Computed values

Ir3Si5 in P21/c, No. 14
functional: r²SCAN
Ir 5d PDOS per atom integrated over occupied states: 8.1
occupied Ir 5d band centre relative to the VBM: -3.92 eV
Si 3p PDOS per atom integrated over occupied states: 2.7
occupied Si 3p band centre relative to the VBM: -4.69 eV

KYb(BH4)4 in C2/c, No. 15
functional: r²SCAN
Yb-projected spin moment magnitude from a calculation with spin-orbit coupling: 0.83 Bohr magnetons

ScH3 in Fm-3m, No. 225
functional: r²SCAN
unscreened intraband plasma energy: 2.59 eV
position of the lowest plasmon resonance: 9.11 eV
localized surface plasmon resonance quality factor −ε1/ε2 at 633 nm: 0.06
solar absorptance αs (opaque): 44 %
luminous transmittance of a 10 nm thick film: 29 %
average interband dielectric loss factor ε″ over the 800–2500 nm band: 37

Y5Sb4S in Immm, No. 71
functional: r2SCAN+rVV10
ρ × λ (worst axis): 46.8 ×10⁻¹⁶ Ω m²

Nb4SnC2Bi in P-6m2, No. 187
functional: r²SCAN
DOS(EF): 0.47 per eV per atom

MgCoIrGa in F-43m, No. 216
functional: r²SCAN
unscreened intraband plasma energy: 4.82 eV
position of the lowest plasmon resonance: 18.71 eV
localized surface plasmon resonance quality factor −ε1/ε2 at 633 nm: 0.43
solar absorptance αs (opaque): 38 %
luminous transmittance of a 10 nm thick film: 25 %
average interband dielectric loss factor ε″ over the 800–2500 nm band: 30

Fe2OF3 in Cmcm, No. 63
functional: r2SCAN+U
NV (300 K): 1.6e+21 per cm³
energy separation to the next valence band of the same spin: 0.32 eV
absolute VBM↑–VBM↓ separation: 1.34 eV

La3Y2Mg in P4/mmm
functional: r²SCAN
average Bader volume of La: 35.8 Å^3
average Bader volume of Y: 35.8 Å^3
average Bader volume of Mg: 29.1 Å^3

Cu2(OH)3Cl in C2/m, No. 12
functional: r²SCAN
effective hole mass along a direction tilted 18° from the c axis: 2.0 m_0
b-axis hole mass mh,b: 4.0 m_0
hole effective mass at 18° from the normal to the bc plane: 5.7 m_0

Mg3AlB8 in P6/mmm, No. 191
functional: r²SCAN
nearest-neighbour spacing d(B–B): 1.76 Å
dNN(Al–B): 2.36 Å
dNN(Mg–B): 2.46 Å

AgGa3Al in Pmma, No. 51
functional: r²SCAN
Al 3p PDOS per atom integrated over occupied states: 1.9
occupied Al 3p band centre relative to EF: -4.65 eV

HgZnTe2 in R3m, No. 160
functional: r2SCAN+rVV10
mean net atomic charge of Hg from Bader analysis: 0.15 e
mean net atomic charge of Zn from Bader analysis: 0.61 e
mean net atomic charge of Te from Bader analysis: -0.38 e